compound & functional & remark & energy measured from that of the bulk P21/c monoclinic structure [meV per cation] \\
\hline
bulk cubic P-43m HfO2 & one-shot HSE06 on r²SCAN+rVV10 orbitals and geometries & not checked against measurements & 184.8 \\
bulk antipolar orthorhombic (Pbca) Hf0.5Zr0.5O2 & r²SCAN on r²SCAN+rVV10 geometries & not checked against measurements & 40.9 \\
bulk cubic P-43m ZrO2 & LDA on r²SCAN+rVV10 geometries & not checked against measurements & 65.1 \\